First-principles data

SrY3In4 in P4/mmm, neutral Y-on-In antisite, 32-atom cell, from the pure elements / optB88-vdW (remark: doubtful: it includes the strain energy of another functional's geometry) / defect formation energy 1.23 eV
ordered YSc1.5In0.5N3 in No. 5, neutral missing Sc atom (site 2 of 3), 36-atom cell, from the pure elements / mBEEF (remark: doubtful: it includes the strain energy of another functional's geometry) / defect formation energy 9.25 eV
Ni2AuCu in No. 119, neutral missing Au atom, 32-atom cell, from the pure elements / SevenNet-0 (machine-learned potential) / defect formation energy 1.31 eV
CsK2Au3Sb2 in No. 166, neutral missing K atom, 32-atom cell, from the pure elements / HSE06 (remark: doubtful: it includes the strain energy of another functional's geometry) / defect formation energy 2.00 eV